Computed values

1. Si46N32C26H28 model of a-SiCN:H at 21 at% H, one He atom: rev-vdW-DF2 on r²SCAN+rVV10 geometries (remark: not checked against measurements; the glass is a bond-switching model) solution energy at the lowest site (from the free gas, negative if bound, median over 5 cells) -0.03 eV
2. a-SiN:H ([H] = 20 at.%, cell composition Si44N62H26), one NH3 molecule: rev-vdW-DF2 on r²SCAN+rVV10 geometries (remark: not checked against measurements; the glass is a bond-switching model; for the intact gas, which may also react with the glass; in some cells counted from a lower form of the glass) solution energy at the lowest site (from the free gas, negative if bound, median over 5 cells) -0.73 eV
3. amorphous SiC:H dielectric whose H atomic fraction is 42% (represented by Si40C44H60), one NH3 molecule: r²SCAN on r²SCAN+rVV10 geometries (remark: not checked against measurements; the glass is a bond-switching model) solution energy at the lowest site (from the free gas, negative if bound, median over 5 cells) -0.13 eV
4. low-k organosilicate glass (SiCOH) with a 1:1 CH3:Si ratio (Si22C22O33H66 supercell), one H2O molecule: rev-vdW-DF2 on r²SCAN+rVV10 geometries (remark: not checked against measurements; the glass is a bond-switching model) solution energy at the lowest site (from the free gas, negative if bound, median over 5 cells) -0.51 eV
5. standard-density a-SiO2 network prepared by the bond-switch technique, one N2 molecule: rev-vdW-DF2 on r²SCAN+rVV10 geometries (remark: not checked against measurements; the glass is a bond-switching model) solution energy at the lowest site (from the free gas, negative if bound, median over 5 cells) -0.25 eV
6. Si32P4O74 model of phosphosilicate glass with one phosphorus atom per eight silicon atoms, one Ar atom: r²SCAN on r²SCAN+rVV10 geometries (remark: not checked against measurements; the glass is a bond-switching model) solution energy at the lowest site (from the free gas, negative if bound, median over 5 cells) -0.04 eV
7. Si36N22C28H54 model of a-SiCN:H at 39 at% H, one Kr atom: r²SCAN on r²SCAN+rVV10 geometries (remark: not checked against measurements; the glass is a bond-switching model) solution energy at the lowest site (from the free gas, negative if bound, median over 5 cells) -0.01 eV
8. non-crystalline Ta2O5, one H2O molecule: r²SCAN+rVV10 (remark: not checked against measurements; a learned potential made the glass; for the intact gas, which may also react with the glass) solution energy at the lowest site (from the free gas, negative if bound, median over 5 cells) -1.11 eV, solution energy at the lowest site with zero-point energy (from the free gas, negative if bound, median over 5 cells) -0.98 eV